Simulation summary

In4CdAs4Se (space group R3m); PET-OMAD-S (machine-learned potential); bulk modulus 53 GPa
calcium chromium tantalum oxide (Ca2CrTaO6) (space group C2/m), neutral Cr-on-Ca antisite defect (Cr_Ca), supercell of 40 atoms; HSE06 (remark: not the ground state); calculated widest gap near the Fermi level 3.066 eV; calculated gap between filled and empty levels 3.066 eV; net spin moment of the cell 16 μB; largest spin moment on one atom 3.331 μB